First-principles data

[SevenNet-0 (machine-learned potential)] TiWIrCu in Pm, no. 6 (remark: doubtful: it relaxed to a cell whose proportions differ from the given one's by over 8%; without LO-TO splitting): maximum zone-center phonon frequency (no LO-TO splitting) = 261 1/cm
[MACE-MPA-0 (machine-learned potential)] VWFe2Co8 in P-4m2: lowest zone-center optical phonon frequency (negative if imaginary) = 18.12 1/cm
[vdW-DF2] PbSnMgTe3 in Imm2, no. 44, +2% (100) biaxial strain: average volume per atom = 36.5 A^3/atom
[DFT-r2SCAN] LiAg2InCl6 in R3: formation energy from the elements = -1.20 eV per atom